Simulation summary

the reaction Ni(tmeda)Cl2* → Ni(tmeda)Cl* + Cl* on Al/Ni-terminated NiAl(110) precovered with 6.1 Cl per nm² (1.64 nm² cell, tmeda: tetramethylethylenediamine) was studied in r2SCAN+rVV10//rev-vdW-DF2 (remark: the same calculation in rev-vdW-DF2 missed its lab check on clean surfaces' barriers; the barrier may be too high, as the path starts above the reactants' lowest state; the layer rearranges into a higher form than its reference, and a lower one may exist; the search may have missed a lower arrangement of the layer; any barrier to entering the layer is left out; no saddle was found on the path; may be bound too weakly, as this method favours another spin), where its top of the proposed energy profile, with the gas-phase reactant as the zero of energy equals -0.97 eV.

Within RPBE//rev-vdW-DF2, the reaction IrCl(CO)3* → IrCl(CO)2* + CO* on Si-terminated IrSi(011) (axes b < a < c) precovered with 7.6 I per nm² (1.57 nm² cell) (remark: no saddle was found on the path) is found to have a top of the proposed energy profile, with the gas-phase reactant as the zero of energy of 1.01 eV.

the reaction BH3* → BH2* + H* on Ir(111) precovered with 2.5 Me-amd per nm² (1.61 nm² cell, Me-amd: N,N'-dimethylacetamidinate) was studied in RPBE//rev-vdW-DF2 (remark: any barrier to entering the layer is left out; no saddle was found on the path; further bonds break past the saddle; the top lies below the separated reactants or products), where its top of the proposed energy profile, with the gas-phase reactant as the zero of energy equals -2.02 eV.

Within RPBE//rev-vdW-DF2, the reaction Si2Cl6* → 2 SiCl3* on Co/Si-terminated CoSi(100) precovered with 1.9 (EtCp) per nm² (cell cross-section 1.56 nm^2) (remark: the barrier may be far too high, as the top wasn't joined to the reactant; no saddle, as the path falls straight to the products) is found to have a top of the proposed energy profile, with the gas-phase reactant as the zero of energy of 2.23 eV.